Simulation summary

Calculations on the reactant complex of the gas-phase abstraction Ru(PhEt)(chd) + CH3 → Ru(cyclo[C(CHCH3)CHCHCHCHCH])(chd) + CH4 (doublet; PhEt: ethylbenzene, chd: 1,3-cyclohexadiene) with r2SCAN-D4//ωB97X-D3(BJ) (remark: not checked against measurements) yield a H(298 K) − ΣH(free reactants, 298 K) of -0.6 kJ mol⁻¹.

Calculations on the gas-phase dissociation SbMe → Sb + CH3 with B2GP-PLYP-D3(BJ)//ωB97X-D3(BJ) (remark: not checked against measurements) yield a bond dissociation energy (BDE) at 0 K of 2.02 eV.

Calculations on the recoil ejection of W from the surface of initially adsorbate-free W(110) slab with H added at an areal density of 14.2 nm⁻² (kick along the outward normal to the W atom, which has 10 W-W and 3 W-H bonds to the surface and lies 1.10 Å below the highest atom, 0.85 nm² cell at 0 K) with DFT-r2SCAN (remark: this method missed its lab check on differences between elements' cohesive energies; the free atom's calculated spin isn't the real one's) yield an unrelaxed removal energy of neutral W (all atoms fixed) of 10.00 eV.

Calculations on a supported Co_6 cluster on bare WC(0001), W-terminated (unreacted adsorbed state) with RPBE (remark: the same calculation in r2SCAN+rVV10 missed its lab check; a larger cell may hold a lower, longer shape) yield an energy of the heaped or upright form less the flat-lying form of 1.19 eV.

With LC-ωPBE-D3(BJ)/SMD//B3LYP-D4 with no outer waters, we obtain for the stepwise complex formation [FeF4(H2O)2]⁻ + F⁻ ⇌ [FeF5(H2O)]²⁻ + H2O in water (remark: the same calculation in ωB97M-V/SMD missed its lab check; the method's mean absolute error on like measurements is 8.8 log units) a log10 of the stability constant at 25 °C of 8.8.

With DFT-r2SCAN, we obtain for aluminum nitride (AlN) in #186 (wurtzite phase, under uniaxial tensile stress in the [2-1-13] direction) a length of the most stretched Al–N bond at 25% tensile strain of 2.157 Å and a length of the most stretched Al–N bond at 26.2% tensile strain of 2.184 Å.

With PBE0-D3(BJ), we obtain for the gas-phase reaction WF2Cl4 → WF2Cl3 + Cl a bond dissociation energy at 298 K (as an enthalpy) of 239.2 kJ mol⁻¹ and an entropy change of the reaction at 298 K and 1 bar of 155 J/(mol K).

Calculations on Au self-diffusion along the Σ11 (113)[1-10] symmetric tilt grain boundary in fcc Au with DFT-r2SCAN (remark: this method missed its lab check; may depend on the cell's width) yield an activation energy in the easiest direction minus the bulk value of -0.33 eV.

Calculations on interstitial Co in wurtzite GaN in P63mc with r2SCAN with HSE06 band edges (remark: a lower state may be missing) yield a highest thermodynamically stable charge state of 2 e and a lower limit of the stable charge states of 0.00 e.

With r2SCAN+rVV10, we obtain for rutile-structured TiO2 ((110) film clamped to the lattice of MoO2, space group Imma) (remark: not checked against measurements) an average Ti–ligand bond length of 1.918 Å, a minimum bond length around Ti of 1.814 Å, an effective co-ordination number of titanium of 5.4, a maximum Ti displacement from the ideal position of 0.25 Å and a maximum O displacement from the ideal position of 0.03 Å.

With DFT-r2SCAN, we obtain for MgAl2 in #141 (remark: not checked against measurements) a Mg s-orbital share of the PDOS at E_F of 11 %, a Mg p contribution to the projected density of states at the Fermi level of 7 %, a percentage Mg d character of the projected density of states at the Fermi level of 1 %, an Al s-orbital share of the PDOS at E_F of 19 %, an Al p contribution to the projected density of states at the Fermi level of 59 % and a percentage Al d character of the projected density of states at the Fermi level of 3 %.

With detailed balance with unit sticking on r2SCAN+rVV10//rev-vdW-DF2, we obtain for O2 adsorbed on Si-terminated ZrSi2(021) (axes c < a < b) (remark: the same calculation in rev-vdW-DF2 missed its lab check on binding energies; some starts fell apart, so it may be short-lived) a log10 of the thermal desorption rate constant k_des in s⁻¹ at 200 °C of -13.4, a log10 of the thermal desorption rate constant k_des in s⁻¹ at 300 °C of -8.2 and a log10 of the thermal desorption rate constant k_des in s⁻¹ at 400 °C of -4.6.